First-principles data

* O-atom transfer Pt(CH<sub>3</sub>)<sub>2</sub>(CO)<sub>2</sub>(g) + N<sub>2</sub>O(g) → PtO(CH<sub>3</sub>)<sub>2</sub>(CO)<sub>2</sub>(g) + N<sub>2</sub>(g): ωB97X-D3(BJ) first reactant's Hirshfeld charge on platinum 0.27 e, N–O bond length (reacting bond, second reactant) 1.18 Å, BO_Mayer(N–O) of the reacting bond in reactant 2 1.74, q(N) (Hirshfeld, reacting atom of reactant 2) 0.22 e
* hexagonal V<sub>2</sub>AlC [#194], diffusion of interstitial Re: DFT-r2SCAN (remark: not checked against measurements) migration barrier within the (001) plane 0.77 eV, upper bound on the 3D migration barrier 5.06 eV, dissolution energy of Re at the rate-limiting saddle point (reference: bulk rhenium) 4.89 eV
* β-Si<sub>3</sub>N<sub>4</sub>, C at the Si position, net spin moment: 1 μB for charge +1, 0 μB for charge 0: HSE06 + one-dimensional multiphonon theory (remark: one vibration describes it poorly; from an extrapolated curve; such values missed their lab check badly, and real capture can be far faster) hole trapping cross-section at room temperature, direct multiphonon mechanism, trap charge 0 before capture 1.8e-19 cm², hole trapping cross-section at 150 K, direct multiphonon mechanism, trap charge 0 before capture 4.6e-23 cm², hole trapping cross-section at 450 K, direct multiphonon mechanism, trap charge 0 before capture 4.1e-18 cm², nonradiative hole capture coefficient at room temperature, direct multiphonon emission, for a centre initially in charge state 0 2e-12 cm³/s, thermal activation energy of σ<sub>p</sub> near 300 K, hole capture by the defect in charge state 0 0.24 eV
* amorphous Ga-Zn-O with Ga:Zn = 1:2, O atom (bonded to 2 Ga and 2 Zn; 3.04 Å from the defect) at an O vacancy holding one H (charge +1; as H on metal; the missing O was bonded to 2 Ga and 1 Zn; nearest metals Zn at 1.9 Å, Ga at 2.0 Å, Ga at 2.4 Å, Zn at 3.2 Å and Ga at 3.3 Å): DFT-r2SCAN (remark: not checked against measurements; a learned potential made the glass; without the cell's charged background, about 0.2 eV higher per unit of positive charge; with the core hole its sign may differ) initial-state O 1s core-level binding energy shift relative to the O average in the defect-free film 0.04 eV, O 1s binding energy shift in the initial-state approximation, relative to the same atom without the defect 0.20 eV
* product complex of the gas-phase ligand exchange ZnCl2 + Al(N(CH3)2)3 → Zn(N(CH3)2)Cl + Al(N(CH3)2)2Cl, singlet spin state: ωB97X-D3(BJ) r_Al–Cl (bond formed during the reaction) 2.13 Å, Al–Cl Mayer BO (bond made in the reaction) 1.16
* monoclinic HfO2 [P21/c], C on O's site next to W on Hf's site, charge -1, spin 1/2, on the O site with 4 Hf at a mean 2.20 Å, about C1 symmetry, nucleus: Hf with 7 O at 2.04 to 2.27 Å, 3.43 Å from the atom with the most spin: r2SCAN on HSE06 geometries (remark: hardly checked against measurements for such a metal; the isotropic part lacks core polarization) Hf-177 isotropic HFCC 17.4 MHz, axial part (A∥ − A<sub>iso</sub>)/2 of the ¹⁷⁷Hf hyperfine tensor -0.38 MHz
* N-substituted o-Hf<sub>0.5</sub>Zr<sub>0.5</sub>O<sub>2</sub> (Pca2₁, polar) with N on 3.12% of anion sites and compensating vacancies on 1.56% of O sites, (111) layer strained biaxially by +2%, random alloy modelled by a single Hf<sub>16</sub>Zr<sub>16</sub>O<sub>61</sub>N<sub>2</sub> SQS, no domain walls, long axis as 1 and polarization direction as 3, fluorite taken as the nonpolar reference: r2SCAN+rVV10 (remark: not checked against measurements) elastic tensor component C<sub>44</sub> 81 GPa, elastic tensor component C<sub>55</sub> 69 GPa, elastic tensor component C<sub>66</sub> 106 GPa
* inward diffusion of F at the Cu(100) surface, 1.7 F atoms/nm², from its most stable site on the surface to that 2.15 to 4.3 Å deep: RPBE on rescaled rev-vdW-DF2 geometries (remark: not checked against measurements; has an imaginary mode, so a lower structure may lie near; a lower route may have been missed; the saddle leads to a state with a displaced host atom) overall energy barrier without zero-point correction 3.09 eV